DFT results

We ran optB86b-vdW on a neutral Se-on-S antisite (SeS) (site 3 of 5) in Pb7S5SeTe in #8 (42-atom host supercell, chemical potentials taken from the elemental phases) (remark: doubtful: it includes the strain energy of another functional's geometry) and found that its ΔEf is 0.2 eV.

We ran DFT (r2SCAN) on a neutral Mg-site vacancy (VMg) in ordered CaMg1.5Zn0.5 in #194 (36-atom host supercell, chemical potentials taken from the elemental phases) and found that its ΔEf is 1.1 eV.

We ran DFT (r2SCAN) on a neutral Al-site vacancy (VAl) in C15 Al2Sc (24-atom cell, Sc-rich growth conditions) and found that its ΔEf is 1.3 eV.

We ran DFT (r2SCAN) on a neutral Ru-site vacancy (VRu) in CoRuSr2O6 in #12 (40-atom host supercell, chemical potentials taken from the elemental phases) and found that its ΔEf is 4.8 eV.

When a neutral S vacancy (4-fold site) in KAuS3 in C2/c (30-atom cell, from the pure elements) is calculated with MS1 (remark: doubtful: it includes the strain energy of another functional's geometry), the ΔEf is 0.3 eV.

When a neutral S vacancy (site 4 of 10) in Hf3ZrTaS10 in P3m1 (45-atom cell, from the pure elements) is calculated with DFT-LDA (remark: doubtful: it includes the strain energy of another functional's geometry), the ΔEf is 2.7 eV.

We ran r2SCAN+rVV10 on a neutral Sn-on-Rh antisite (SnRh) (site 2 of 2) in SnRh4Sc5 in #123 (40-atom host supercell, chemical potentials taken from the elemental phases) and found that its ΔEf is 1.7 eV.

We ran hybrid DFT (HSE06) on a neutral O-site vacancy (VO) (next to 1 Te) in rubidium tellurate in #139 (35-atom host supercell, chemical potentials taken from the elemental phases) (remark: doubtful: it includes the strain energy of another functional's geometry) and found that its ΔEf is 1.2 eV.

When a neutral Ta self-interstitial (Ta_{i}) in V2Ta4C3 in #156 (36-atom host supercell, chemical potentials taken from the elemental phases) is calculated with hybrid DFT (HSE06) (remark: doubtful: it includes the strain energy of another functional's geometry), the ΔEf is 10.7 eV.

We ran PET-OMat-S (machine-learned potential) on a neutral Te-on-Se antisite (TeSe) (site 1 of 2) in ordered ZnSe0.75Te0.25 in #38 (32-atom host supercell, chemical potentials taken from the elemental phases) and found that its ΔEf is 0.5 eV.

When a neutral Zn self-interstitial (Zn_{i}) in Zn4Cd2S3Se3 in #156 (48-atom host supercell, chemical potentials taken from the elemental phases) is calculated with hybrid DFT (HSE06) (remark: doubtful: it includes the strain energy of another functional's geometry), the ΔEf is 2.7 eV.

We ran PET-OMat-S (machine-learned potential) on a neutral Lu-on-Ba antisite (LuBa) (site 2 of 2) in InLuBa2Se5 in #4 (36-atom host supercell, chemical potentials taken from the elemental phases) and found that its ΔEf is 1.3 eV.